First-principles data

Q: What does HSE06 on r²SCAN geometries give for an O atom (bonded to 4 In; 3.91 Å from the defect) at an O vacancy holding one H (charge +1; as H on metal; the missing O was bonded to 3 In and 1 Ga; nearest metals In at 2.1 Å, Ga at 2.2 Å, In at 2.2 Å, In at 2.5 Å and In at 3.4 Å) in amorphous In-Ga oxide (In:Ga = 3:1) (remark: such values missed their lab check; a learned potential made the glass)?
A: The quadrupole coupling C_Q of ¹⁷O is -1.44 MHz.

Task: estimate the LAK on r²SCAN geometries result for an O atom (bonded to 3 In; to 4 In without the defect; 2.53 Å from the defect) at an O vacancy with one H 2.6 Å away (charge -1; as H on metal; the missing O was bonded to 4 In; the metals nearest to the vacant site are In at 1.8 Å, In at 2.1 Å, In at 2.3 Å, In at 3.0 Å and In at 3.9 Å) in amorphous-phase In2O3 (remark: such values missed their lab check; a learned potential made the glass; it may ionize in a larger cell; metals trap two of the electrons, and in HSE06 such forms are almost never as stable as charge +1).
Answer: quadrupole coupling C_Q of ¹⁷O -4.48 MHz

Q: What does HSE06 on r²SCAN geometries give for an O atom (bonded to 1 In, 1 Ga and 1 Zn; 3.58 Å from the defect) (the lower in coupling of 2 such) at an O vacancy (charge +2; the missing O was bonded to 2 Ga and 1 Zn; nearest metals Zn at 2.0 Å, Ga at 2.3 Å, Ga at 2.6 Å, In at 3.0 Å and Ga at 3.7 Å) in amorphous In-Ga-Zn oxide (In:Ga:Zn = 1:4:1) (remark: such values missed their lab check; a learned potential made the glass; includes a lasting rearrangement of the glass)?
A: The quadrupole coupling C_Q of ¹⁷O is 5.00 MHz.

Task: estimate the r2SCAN result for an O atom (bonded to 3 Ga; to 3 Ga and 1 Zn without the defect; 3.72 Å from the defect) at interstitial H (charge -1; as H on metal; nearest metals Ga at 1.5 Å, Zn at 2.0 Å, Ga at 3.0 Å, Ga at 3.3 Å and Ga at 3.3 Å) in amorphous gallium zinc oxide with an atomic Ga:Zn ratio of 5:1 (remark: such values missed their lab check; a learned potential made the glass; usually not the lowest form at this charge; includes a lasting rearrangement of the glass; the sign means little, as η is near 1).
Answer: quadrupole coupling C_Q of ¹⁷O -4.49 MHz and field-gradient asymmetry η 0.96

Q: What does LAK on r²SCAN geometries give for an O atom (bonded to 3 In and 1 Ga; 3.71 Å from the defect) at interstitial H (charge -1; as a hydroxyl; nearest metals In at 2.8 Å, In at 2.8 Å, In at 3.0 Å, In at 3.0 Å and In at 3.2 Å) in amorphous indium gallium oxide with an atomic In:Ga ratio of 2:1 (remark: such values missed their lab check; a learned potential made the glass; metals trap two of the electrons, and in HSE06 such forms are almost never as stable as charge +1; includes a lasting rearrangement of the glass)?
A: The quadrupole coupling C_Q of ¹⁷O is 1.16 MHz.

Q: What does LAK on r²SCAN geometries give for an O atom (bonded to 1 Ga and 2 Zn; 2.83 Å from the defect) at an O vacancy holding one H (charge +1; as H on metal; the missing O was bonded to 2 Ga and 1 Zn; nearest metals Ga at 1.8 Å, Ga at 1.9 Å, Zn at 2.6 Å, Zn at 2.9 Å and Ga at 3.3 Å) in amorphous gallium zinc oxide with an atomic Ga:Zn ratio of 1:1 (remark: such values missed their lab check; a learned potential made the glass; the sign means little, as η is near 1)?
A: The quadrupole coupling C_Q of ¹⁷O is -3.50 MHz.

Q: What does HSE06 on r²SCAN geometries give for an O atom (bonded to 4 Zn; 2.90 Å from the defect) at an O vacancy with one H 3.7 Å away (charge -1; as H on metal; the missing O was bonded to 2 In and 2 Zn; the metals nearest to the vacant site are Zn at 1.8 Å, In at 2.0 Å, Zn at 2.3 Å, In at 2.7 Å and In at 3.4 Å) in amorphous 5:1:6 indium-gallium-zinc oxide (remark: such values missed their lab check; a learned potential made the glass; it may ionize in a larger cell; metals trap two of the electrons, and in HSE06 such forms are almost never as stable as charge +1; the sign means little, as η is near 1)?
A: The quadrupole coupling C_Q of ¹⁷O is 2.52 MHz.

Task: estimate the HSE06 on r²SCAN geometries result for an O atom (bonded to 1 In and 2 Ga; 2.77 Å from the defect) at an O vacancy holding one H (charge -1; as H on metal; the missing O was bonded to 3 Ga; nearest metals Ga at 1.8 Å, Ga at 1.8 Å, Ga at 2.0 Å, Ga at 3.3 Å and Ga at 3.6 Å) in amorphous indium gallium oxide with an atomic In:Ga ratio of 1:5 (remark: such values missed their lab check; a learned potential made the glass; metals trap two of the electrons, and in HSE06 such forms are almost never as stable as charge +1).
Answer: quadrupole coupling C_Q of ¹⁷O 6.46 MHz

Q: What does LAK on r²SCAN geometries give for an O atom (bonded to 1 In and 2 Ga; 3.04 Å from the defect) at interstitial H (charge -1; as a hydroxyl; nearest metals Ga at 2.6 Å, Ga at 2.6 Å, Ga at 2.8 Å, Ga at 3.4 Å and Zn at 3.4 Å) in amorphous 2:3:1 indium-gallium-zinc oxide (remark: such values missed their lab check; a learned potential made the glass; it may ionize in a larger cell; metals trap two of the electrons, and in HSE06 such forms are almost never as stable as charge +1)?
A: The quadrupole coupling C_Q of ¹⁷O is 4.73 MHz.

Task: estimate the LAK on r²SCAN geometries result for an O atom (bonded to 2 In and 2 Zn at 2.02 to 2.20 Å) in amorphous In-Zn oxide (In:Zn = 1:2) (defect-free, quenched sample 5) (remark: such values missed their lab check; a learned potential made the glass).
Answer: quadrupole coupling C_Q of ¹⁷O -3.02 MHz

Q: What does r2SCAN give for an O atom (neighbours Ga at 1.80 Å (which has 4 O), Ga at 1.85 Å (4 O), In at 2.22 Å (6 O); 3.24 Å from the defect) at an O vacancy holding one H (charge +1; as H on metal; the missing O was bonded to 3 Ga; nearest metals Ga at 1.9 Å, Ga at 1.9 Å, Ga at 2.6 Å, In at 3.2 Å and Ga at 3.3 Å) in amorphous In-Ga oxide (In:Ga = 1:2) (remark: such values missed their lab check; a learned potential made the glass; the sign means little, as η is near 1)?
A: The quadrupole coupling C_Q of ¹⁷O is -4.03 MHz and the field-gradient asymmetry η is 0.90.

Q: What does HSE06 on r²SCAN geometries give for an O atom (neighbours Ga at 1.98 Å (which has 4 O), Zn at 1.99 Å (4 O), Zn at 2.01 Å (4 O), Zn at 2.01 Å (4 O); 2.51 Å from the defect) at interstitial H (charge -1; as H on metal; nearest metals Zn at 1.7 Å, Ga at 1.8 Å, Zn at 2.2 Å, Zn at 3.0 Å and Zn at 3.1 Å) in amorphous gallium zinc oxide with an atomic Ga:Zn ratio of 1:5 (remark: such values missed their lab check; a learned potential made the glass; usually not the lowest form at this charge)?
A: The quadrupole coupling C_Q of ¹⁷O is 3.41 MHz and the field-gradient asymmetry η is 0.64.

Task: estimate the LAK on r²SCAN geometries result for an O atom (bonded to 3 In and 1 Zn; 2.74 Å from the defect) at an O vacancy (charge +2; the missing O was bonded to 2 In and 1 Zn; nearest metals Zn at 1.5 Å, In at 2.1 Å, Zn at 2.7 Å, In at 2.9 Å and Zn at 3.1 Å) in amorphous indium zinc oxide with an atomic In:Zn ratio of 2:1 (remark: such values missed their lab check; a learned potential made the glass).
Answer: quadrupole coupling C_Q of ¹⁷O -2.78 MHz

Q: What does r2SCAN give for an O atom (bonded to 3 In; to 3 In and 1 Zn without the defect; 2.54 Å from the defect) at an O vacancy with one H 2.2 Å away (charge -1; as H on metal; the missing O was bonded to 1 In, 1 Ga and 2 Zn; the metals nearest to the vacant site are Zn at 1.4 Å, Ga at 1.5 Å, Zn at 2.0 Å, In at 2.4 Å and Zn at 3.4 Å) in amorphous 4:2:3 indium-gallium-zinc oxide (remark: such values missed their lab check; a learned potential made the glass; it may ionize in a larger cell; metals trap two of the electrons, and in HSE06 such forms are almost never as stable as charge +1)?
A: The quadrupole coupling C_Q of ¹⁷O is 3.91 MHz and the field-gradient asymmetry η is 0.39.

Task: estimate the r2SCAN result for an O atom (bonded to 1 In, 1 Ga and 1 Zn; to 1 In, 1 Ga and 2 Zn without the defect; 2.25 Å from the defect) at an O vacancy (charge +2; the missing O was bonded to 1 In, 1 Ga and 2 Zn; nearest metals Zn at 1.5 Å, Ga at 2.3 Å, In at 2.4 Å, Ga at 3.2 Å and Zn at 3.3 Å) in low-density amorphous InGaZnO4 (5.53 g/cm³) (remark: such values missed their lab check; a learned potential made the glass).
Answer: quadrupole coupling C_Q of ¹⁷O 3.89 MHz and field-gradient asymmetry η 0.43

Q: What does HSE06 on r²SCAN geometries give for an O atom (bonded to 1 In and 2 Ga; 3.89 Å from the defect) at an O vacancy holding one H (charge -1; as H on metal; the missing O was bonded to 2 Ga and 1 Zn; nearest metals Ga at 1.6 Å, Zn at 1.7 Å, Ga at 1.9 Å, Ga at 2.9 Å and Zn at 3.4 Å) in amorphous In-Ga-Zn oxide (In:Ga:Zn = 1:3:2) (remark: such values missed their lab check; a learned potential made the glass; it may ionize in a larger cell; metals trap two of the electrons, and in HSE06 such forms are almost never as stable as charge +1)?
A: The quadrupole coupling C_Q of ¹⁷O is -3.73 MHz.

Task: estimate the LAK on r²SCAN geometries result for an O atom (bonded to 1 In, 1 Ga and 1 Zn; 1.80 Å from the defect) at interstitial H (charge -1; as a hydroxyl; nearest metals Zn at 2.4 Å, In at 2.5 Å, Zn at 2.6 Å, Zn at 3.0 Å and In at 3.0 Å) in amorphous In-Ga-Zn oxide (In:Ga:Zn = 2:1:2) (remark: such values missed their lab check; a learned potential made the glass; it may ionize in a larger cell; metals trap two of the electrons, and in HSE06 such forms are almost never as stable as charge +1; includes a lasting rearrangement of the glass).
Answer: quadrupole coupling C_Q of ¹⁷O 3.47 MHz

Task: estimate the r²SCAN with semicore states result for an O atom (bonded to 3 In and 1 Zn at 2.02 to 2.20 Å) in amorphous indium zinc oxide with an atomic In:Zn ratio of 5:1 (defect-free, quenched sample 4) (remark: such values missed their lab check; a learned potential made the glass).
Answer: quadrupole coupling C_Q of ¹⁷O 2.44 MHz

Task: estimate the r²SCAN with semicore states result for an O atom (bonded to 3 In at 2.02 to 2.32 Å) in amorphous In-Zn oxide (In:Zn = 1:1) (defect-free, quenched sample 5) (remark: such values missed their lab check; a learned potential made the glass).
Answer: quadrupole coupling C_Q of ¹⁷O 5.99 MHz

Task: estimate the HSE06 on r²SCAN geometries result for an O atom (bonded to 3 In and 1 Zn; 3.34 Å from the defect) at an O vacancy holding one H (charge -1; as H on metal; the missing O was bonded to 1 In, 1 Ga and 2 Zn; nearest metals Ga at 1.8 Å, Zn at 2.1 Å, In at 2.4 Å, Zn at 2.7 Å and Ga at 3.2 Å) in amorphous 3:2:1 indium-gallium-zinc oxide (remark: such values missed their lab check; a learned potential made the glass; it may ionize in a larger cell; metals trap two of the electrons, and in HSE06 such forms are almost never as stable as charge +1).
Answer: quadrupole coupling C_Q of ¹⁷O -1.71 MHz

Task: estimate the LAK on r²SCAN geometries result for an O atom (bonded to 4 Zn; 3.71 Å from the defect) at interstitial H (charge -1; as H on metal; nearest metals Zn at 1.5 Å, Zn at 1.8 Å, Zn at 2.1 Å, Zn at 2.7 Å and Zn at 3.1 Å) in amorphous indium zinc oxide with an atomic In:Zn ratio of 1:3 (remark: such values missed their lab check; a learned potential made the glass; usually not the lowest form at this charge).
Answer: quadrupole coupling C_Q of ¹⁷O 1.65 MHz

Task: estimate the r2SCAN result for an O atom (bonded to 3 In and 1 Ga; 3.21 Å from the defect) at an O vacancy (charge +2; the missing O was bonded to 1 In and 2 Ga; nearest metals Ga at 1.8 Å, Ga at 2.3 Å, In at 2.5 Å, In at 3.1 Å and In at 3.4 Å) in amorphous indium gallium oxide with an atomic In:Ga ratio of 1:1 (remark: such values missed their lab check; a learned potential made the glass; the sign means little, as η is near 1).
Answer: quadrupole coupling C_Q of ¹⁷O -2.71 MHz and field-gradient asymmetry η 0.94

Task: estimate the LAK on r²SCAN geometries result for an O atom (bonded to 3 In; to 4 In without the defect; 1.82 Å from the defect) at interstitial H (charge -1; as a hydroxyl; nearest metals In at 2.7 Å, In at 2.7 Å, In at 2.7 Å, In at 2.8 Å and Ga at 3.1 Å) in amorphous 3:1:1 indium-gallium-zinc oxide (remark: such values missed their lab check; a learned potential made the glass; metals trap two of the electrons, and in HSE06 such forms are almost never as stable as charge +1; includes a lasting rearrangement of the glass).
Answer: quadrupole coupling C_Q of ¹⁷O -2.45 MHz

Q: What does r2SCAN give for an O atom (bonded to 2 Ga and 1 Zn; 2.78 Å from the defect) at an O vacancy holding one H (charge +1; as H on metal; the missing O was bonded to 4 Zn; nearest metals Zn at 2.0 Å, Zn at 2.0 Å, Zn at 2.9 Å, Zn at 2.9 Å and Zn at 3.3 Å) in amorphous In-Ga-Zn oxide (In:Ga:Zn = 1:3:6) (remark: such values missed their lab check; a learned potential made the glass)?
A: The quadrupole coupling C_Q of ¹⁷O is 5.02 MHz and the field-gradient asymmetry η is 0.47.